| Formula | Space group | System | Method | Remark | Result | observed |
|---|---|---|---|---|---|---|
| HfZr3NbN5 | I4mm | neutral Hf-on-Zr antisite (site 2 of 3), 50-atom cell | r2SCAN+SOC | doubtful | density of states N(E) averaged over approximately E_F ± 0.4 eV 0.341 states/eV per atom | - |
| stannite-type CuMn2InSe4 | I-42m | neutral Mn vacancy, 32-atom cell | PBEsol+DMFT | - | highest long-lived on-site d-electron moment in the paramagnetic (PM) phase 4.773 Bohr magnetons; instantaneous d-shell moment (maximum over sites) 4.799 Bohr magnetons | - |
| orthorhombic LaLuO2Bi2S4 | No. 74 | - | SevenNet-0+D3(BJ) (machine-learned potential) | - | ΔH_f -1.87 eV atom⁻¹ | - |
| In6NPSb4 | Pmm2 | neutral In vacancy (next to 1 N), 24-atom cell, from the pure elements | LDA | doubtful: it includes the strain energy of another functional's geometry | energy of formation 2.99 eV | - |
| Nb4CrN5 | I4/m | - | r2SCAN | - | a-axis lattice constant 6.968 Å; c-axis lattice parameter 4.298 Å; volumetric mass density 7.856 g/cm^3; avg. NN distance r_NN 2.117 Å; shortest interatomic distance d_min 2.069 Å | - |
| LaCoNiAs2 | I-4m2 | (100) surface, 8.1 Å film | r2SCAN | - | density of states N(E) averaged over approximately E_F ± 0.2 eV 0.493 states/eV per atom; electron spin polarization in an energy window around E_F 15.64 %; largest on-site spin moment 1.260 Bohr magnetons | - |
| 1T-zirconium ditelluride | - | substitutional vanadium impurity at the Zr site, site fraction 1/9 | r2SCAN+D3(BJ) | - | density of states N(E) averaged over approximately E_F ± 0.4 eV 0.307 states/eV per atom; electron spin polarization in an energy window around E_F 30.89 %; total spin moment m_s of the cell 2.05 Bohr magnetons; largest on-site spin moment 2.099 Bohr magnetons | - |
| In2PAs | Pmc21 | - | HSE06 | - | ΔH_f -0.34 eV atom⁻¹ | - |
| Ag2In2S3Se | C2 | Ga substituting for In, 1 in 12 | HSE06 | - | calculated largest energy gap near the Fermi level 1.416 eV; calculated HOMO-LUMO gap 1.416 eV | - |
| tetragonal Mg3BN3 (magnesium boron nitride) | No. 123 | substitutional Re impurity at the Mg site (4-fold site), site fraction 1/24 | DD-PBE0 | doubtful: the moment doesn't fit the electron count, so bands are partly filled on this k-mesh | calculated largest energy gap near the Fermi level 1.369 eV; calculated HOMO-LUMO gap 0.000 eV; total spin moment m_s of the cell 2 Bohr magnetons; largest on-site spin moment 1.600 Bohr magnetons | - |
| RhSnTe | P21/c | (110) surface, 8.8 Å film | r2SCAN+rVV10 | - | surface formation energy 1.31 J/m2 | - |
| galena (lead sulfide) | No. 225 | substitutional Ir impurity at the Pb site, x_Ir = 6.25% | r2SCAN | doubtful | total spin moment m_s of the cell 1 Bohr magnetons; largest on-site spin moment 0.267 Bohr magnetons | - |
| tetragonal Sc2Ti2BiSb | No. 107 | substitutional Si impurity at the Sb site, site fraction 1/5 | r2SCAN+SOC | - | density of states N(E) averaged over approximately E_F ± 0.4 eV 1.063 states/eV per atom | - |
| (010)-oriented monoclinic Sr2ZrSnO6 surface | No. 14 | thickness t = 8.7 Å | r2SCAN | - | ionisation energy 6.13 eV | - |
| rhombohedral V3C2 | No. 167 | neutral C-site vacancy, supercell of 40 atoms, under vanadium-rich conditions | PBEsol | - | energy of formation -0.01 eV | - |
| Bi3SbS2Se2Te2 | Cm | - | rev-vdW-DF2 | - | ΔH_f -0.35 eV atom⁻¹ | - |
| (10-10)-oriented 4H-silicon carbide surface | No. 186 | H-terminated 5.3 Å slab | LDA | - | calculated band gap 3.20 eV | bulk SiC (4H, P63mc): band gap 3.3 eV |
| tetragonal Al2Te5 | No. 87 | - | mTASK | - | effective mass of electrons 0.44 m_e | - |
| tetragonal TiWMo2Si8 | No. 123 | substitutional Ag impurity at the Mo site, site fraction 1/8 | r2SCAN | - | density of states N(E) averaged over approximately E_F ± 0.4 eV 0.239 states/eV per atom | - |
| orthorhombic PbZrO3 (lead zirconate) | No. 55 | substitutional Sn impurity at the Pb site (8-fold site), site fraction 1/8 | r2SCANh | - | calculated largest energy gap near the Fermi level 3.534 eV; calculated HOMO-LUMO gap 3.534 eV | - |
| (110)-oriented orthorhombic CaPtZn3 surface | No. 63 | thickness t = 5.1 Å | PBEsol | - | calculated band gap 0.00 eV | - |
| tetragonal ordered NbGa1.5Al1.5 | No. 115 | neutral Ga-site vacancy (site 3 of 3), 32-site supercell | r2SCAN | - | mean radial displacement of the defect's first coordination shell (positive outward) -0.056 Å; maximum host-atom displacement Δr_max 0.127 Å | - |
| monoclinic RhNbSe2Te2 | No. 6 | sheet, layer count 1 | r2SCAN+D3(BJ) | - | cleavage energy 0.42 J/m2 | - |
| monoclinic Pd3Au4Cu | No. 12 | - | r2SCAN+SOC | doubtful: the average over energy may be far from the value at the Fermi level itself, and can even change the other way | density of states N(E) averaged over approximately E_F ± 0.4 eV 0.473 states/eV per atom | - |
| hexagonal HfWN2 | No. 174 | substitutional Mo impurity at the W site (3-fold site), x_Mo = 16.7% | LAK | - | density of states N(E) averaged over approximately E_F ± 0.4 eV 0.142 states/eV per atom | - |
| monoclinic ZrS3 (zirconium trisulfide) | No. 11 | substitutional Ni impurity at the Zr site, site fraction 1/8 | PBEsol+DMFT | - | highest long-lived on-site d-electron moment in the paramagnetic (PM) phase 0.062 Bohr magnetons; instantaneous d-shell moment (maximum over sites) 0.989 Bohr magnetons | - |
| monoclinic Cr2Rh5 | No. 15 | - | r2SCAN+rVV10 | - | density of states N(E) averaged over approximately E_F ± 0.4 eV 1.068 states/eV per atom | - |
| triclinic SrMg2Sn4 | No. 2 | substitutional Ga impurity at the Sn site (site 4 of 4), site fraction 1/16 | r2SCAN+SOC | doubtful: it includes the strain energy of another functional's geometry | substitution energy E_sub -0.11 eV | - |
| tetragonal Zr2MoSi2 | No. 127 | neutral Si-site vacancy, 30-site supercell | r2SCAN | - | density of states N(E) averaged over approximately E_F ± 0.4 eV 0.443 states/eV per atom | - |
| (11-20)-oriented wurtzite cadmium oxide surface | No. 186 | thickness t = 3.6 Å | PBEsol+D3 | - | surface formation energy 1.10 J/m2 | CdO (Fm-3m): mean surface energy 0.5 J/m² (rough surface enthalpy from heat of dissolution of powder, heat of solution calorimetry) |
| tetragonal PrRu2Ge2 | No. 139 | neutral Pr-site vacancy, 25 atoms per supercell, pure elements as reference | MACE-MPA-0 (machine-learned potential) | - | energy of formation 4.35 eV | - |
| orthorhombic Sc2MnTeO8 | No. 65 | substitutional vanadium impurity at the Te site, site fraction 1/4 | r2SCAN | - | a-axis lattice constant 6.486 Å; b-axis lattice constant 6.763 Å; c-axis lattice parameter 6.074 Å; average distance from the dopant site to its 6 nearest neighbors 1.893 Å; per-atom volume change ΔV/V_0 -1.106 % | - |